Q: What does HSE06 on r²SCAN geometries give for a Ga atom (bonded to 4 O; 2.82 Å from the defect) at interstitial H (charge +1; as a hydroxyl; nearest metals Zn at 2.4 Å, Zn at 2.4 Å, Zn at 2.5 Å, In at 2.8 Å and Ga at 2.8 Å) in amorphous mixed oxide of indium, gallium and zinc in the atomic proportions 1:3:6 (remark: such values missed their lab check; a learned potential made the glass; includes a lasting rearrangement of the glass)?
A: The ⁷¹Ga quadrupole coupling constant (C_Q) is -10.3 MHz.

Q: What does CCSD(T)//ωB97X-D3(BJ) give for the exchange reaction In(C₂H₅)₂(CH₃)(g) + Zn(C₂H₅)₂(g) → In(C₂H₅)₃(g) + Zn(C₂H₅)(CH₃)(g) (remark: not checked against measurements)?
A: The ΔH of reaction at 298 K is -3.7 kJ mol⁻¹.